Simulation summary

formula & system & functional & theoretical electronic band gap of the thin slab prior to the step, with surface states included [eV] & slab HOMO energy vs. vacuum before the reaction step [eV] & lowest unoccupied orbital energy of the initial slab on the absolute vacuum scale [eV] & theoretical band gap of the thin slab with adsorbed products, including surface states [eV] \\
\hline
β-Si$_{3}$N$_{4}$(0001) with surface group densities of 6.0 nm⁻² for NH$_{2}$ and 6.0 nm⁻² for NH & etch step (*N)2(*NH)SiCl + HCl(g) → (*N)(*NH)SiCl2 + *NH (HCl breaking the Si-N back bond (to *N)), 1.50 nm² surface cell & HSE06-D3(BJ)//r2SCAN+rVV10 & 4.36 & -5.13 & -0.77 & 4.58 \\